Calculated properties

non-crystalline InGaZnO<sub>4</sub> formed by cooling at 3 kelvin per picosecond, O atom (neighbours Ga at 1.82 Å (which has 4 O), Zn at 1.91 Å (4 O), Ga at 1.92 Å (4 O); 2.49 Å from the defect) at interstitial H (charge -1; as H on metal; nearest metals Zn at 1.7 Å, Ga at 1.8 Å, Ga at 3.0 Å, Zn at 3.3 Å and Ga at 3.3 Å) | r²SCAN (remark: not checked against measurements; a learned potential made the glass; usually not the lowest form at this charge; includes a lasting rearrangement of the glass; without the cell's charged background, about 0.2 eV higher per unit of positive charge; with the core hole its sign may differ) | initial-state chemical shift of the O 1s binding energy from its mean in the defect-free film -0.17 eV | initial-state oxygen 1s core-electron binding energy minus that of the same atom without the defect -0.55 eV